Simulation summary

formula & method & result \\
\hline
Ir Σ19(331) GB with N_i at site 1 & DFT (r2SCAN) & GB segregation energy E_seg per defect -1.33 eV; grain boundary energy (GBE) 0.105 J m-2; excess volume per unit area 0.815 Å; specific resistance AR 0.7632 fΩ m² \\
sample 2 of silicon contacted by amorphous Zr₀.₅₀Si₀.₅₀ with the Si atom at site 2 of plane 2 (adjacent to 1 Zr and 4 Si) replaced by Sn & PET-MAD (a learned potential, unrelaxed) & impurity segregation energy from the bulk -0.415 eV \\
B hopping along O-Si⁴⁺-NH(for O) at a thick rough Si(001)/SiO2 interface, model C (around 15: Si-O-Si 134° and 142°) with charge +1 & PET-MAD (a learned potential) & site energy difference (final site minus initial site) 0.220 eV; migration energy 2.98 eV \\
a-Ti₀.₅₀Ge₀.₅₀/Ge contact sample #1 with Ge-site Ga in the film (site #11, neighbors 8 × Ti, 1 × Ge) & a tunnelling model on HSE06 + spin-orbit coupling & common logarithm of the specific contact resistance ρ_c in Ω·cm² -9.00 \\
O-covered Ru(0001) prepared by dosing 30 L of O₂ at 400 K & kinetic Monte Carlo on r2SCAN (VASP) & O* coverage 0.46 ML \\
Ge hopping along Si⁰-Si³⁺-CH2(for O) at a Si(110)/SiO2 interface, model G (entry 7: Si-Si 2.42 Å, Si-O-Si 128°) at +4.0% strain & PET-MAD (a learned potential) & formation energy with the atom's chemical potential taken in crystalline Si 1.89 eV; site energy difference (final site minus initial site) 0.415 eV \\
Ge hopping along Si⁴⁺-O-Si⁴⁺ in amorphous SiO2, model G (across 21: Si-O-Si 130°) & PET-MAD (a learned potential) & formation energy with the atom's chemical potential taken in crystalline Si 3.18 eV; migration energy 0.838 eV \\
a-Ti₀.₅₀Si₀.₅₀/Si contact sample #4 with Si-site Sn in the film (site #2, neighbors 5 × Ti, 2 × Si) & r2SCAN (VASP, relaxed, force limit: 0.01, spin orbit: False) & impurity segregation energy from the bulk -0.569 eV; electron Schottky barrier shift Δφ_Bn 0.0218 eV; volume change on adding the dopant 9.32 Å^3 \\
a Σ9(114) grain boundary in Mo with C in hole 1 and C in hole 3 and its roomy atom taken out, in a 2-fold cell & r2SCAN (CP2K, on a learned potential's structure) & specific resistance AR 1.149 fΩ m² \\
W Σ3(112) GB + P (interstitial, site 1) & DFT (r2SCAN) & GB segregation energy E_seg per defect -1.05 eV; excess volume per unit area 1.01 Å; specific resistance AR 1.301 fΩ m² \\
P for Si in the film (site 4, with 6 Ni as neighbours) at a contact of amorphous Ni0.50Si0.50 on Si, sample 2 & a tunnelling model on r2SCAN (VASP, relaxed) & common logarithm of the specific contact resistance ρ_c in Ω·cm² -9.09 \\
oxygen adsorbed on a single atomic layer of rhenium on tungsten (110) subjected to +0.7% strain & the mean of r2SCAN and BEEF-vdW & adsorption energy of atomic oxygen at 1/4 monolayer coverage -3.49 eV; incremental adsorption energy of O from 1/4 to 1/2 ML coverage -3.18 eV; energy of adsorption of additional oxygen from 1/2 up to 1 monolayer coverage -2.71 eV; ΔΦ at 1/4 ML 0.22 eV; out-of-plane O vibration frequency at 1/4 monolayer 495 cm⁻¹; layer inversion energy for the two outermost layers under adsorbed oxygen -0.13 eV/atom \\